compound, functional, remark, result
ZrSeS/W₀.₂₅Mo₀.₇₅S₂ heterobilayer, HSE06 with r²SCAN's spin-orbit shift, -, computed bandgap of W0.25Mo0.75S2 2.064 eV; computed bandgap of ZrSeS 1.376 eV
W₀.₇₅Mo₀.₂₅Te₂/MoTe₂ heterobilayer, HSE06 with r²SCAN's spin-orbit shift, -, computed bandgap of MoTe₂ 1.367 eV; computed bandgap of W0.75Mo0.25Te2 1.223 eV
MoSSe/WS₂ heterobilayer, HSE06 with r²SCAN's spin-orbit shift, -, computed bandgap of WS₂ 2.044 eV; computed bandgap of MoSSe 1.938 eV
In2Se3-tet/HfS₂ heterobilayer, HSE06 with r²SCAN's spin-orbit shift, -, computed bandgap of HfS₂ 2.007 eV; computed bandgap of In₂Se₃-tet 1.504 eV
GaSe/HfNCl heterobilayer, HSE06 with r²SCAN's spin-orbit shift, -, computed bandgap of HfNCl 3.373 eV; computed bandgap of GaSe 2.983 eV
W₀.₇₅Mo₀.₂₅Te₂/In2Se3-oct heterobilayer, HSE06 with r²SCAN's spin-orbit shift, "unreliable, as it has next to no gap", computed bandgap of In₂Se₃-oct 1.504 eV; computed bandgap of W0.75Mo0.25Te2 1.223 eV
PtS₂/W₀.₇₅Mo₀.₂₅Se₂ heterobilayer, HSE06 with r²SCAN's spin-orbit shift, -, computed bandgap of W0.75Mo0.25Se2 1.741 eV; computed bandgap of PtS₂ 2.621 eV
PtSTe on Mo0.25W0.75S2, HSE06 with r²SCAN's spin-orbit shift, -, computed bandgap of Mo₀.₂₅W₀.₇₅S₂ 2.048 eV; computed bandgap of PtSTe 1.230 eV